compound, case, theory, remark, most stable charge state over the full Si bandgap [e]
OH-decorated Si dangling bond with three Si back-bonds near the Si2N2O/Si(001) interface, 1.0 Å from interface 2 on the Si side, r²SCAN, one site in one model; shallow levels aren't counted; a lower structure may be missing; its depth differs with its charge, 0.00